First-principles data

| compound | system | theory | remark | result |
|---|---|---|---|---|
| the reaction CHCHC* → CHC* + CH* on Co/Si-terminated CoSi(100) precovered with 16.2 Si per nm² | 1.17 nm² cell | optB88-vdW//rev-vdW-DF2 | not checked against measurements; the surface itself rearranges; the layer rearranges into a lower form than its reference; the layer is metastable | reaction energy (each species adsorbed separately) -0.65 eV |
| bare (0001) surface of α-Al2O3 | ordered monolayer of the phosphonic acid C2H7O3P (R-PO(OH)2 → RPO3H* + H*, R = ethyl, H* on a surface anion), packing density 5.11 molecules/nm², 1 per supercell | rev-vdW-DF2 | not checked against measurements; protons moved, so the layer isn't quite the equation's product; includes a rearrangement of the surface | reaction energy per molecule (from the uncoated surface and the gas, negative if favourable) -3.52 eV; reaction energy per area (from the uncoated surface and the gas, negative if favourable) -18.0 eV/nm² |
| an isolated pair of neutral Na and Ca atoms | lowest electronic state found, positive if the Ca end is positive | scalar-relativistic r²SCAN | - | dipole moment (1.5 Å apart) 1.51 D; dipole moment (1.6 Å apart) 1.17 D; dipole moment (1.8 Å apart) 0.58 D; dipole moment (2 Å apart) 0.14 D; dipole moment (2.2 Å apart) -0.18 D; dipole moment (2.4 Å apart) -0.40 D |
| P42/nmc HfO2 containing 3.12 cation% Sn and non-compensating O vacancies on 3.12% of the O sublattice | zero external stress, random alloy modelled by one Hf31SnO62 SQS | DFT (r2SCAN) | not checked against measurements; the tetragonal cell is distorted, and is tetragonal only on average; the cell is held, and may deform if free | mean optical permittivity 4.96 |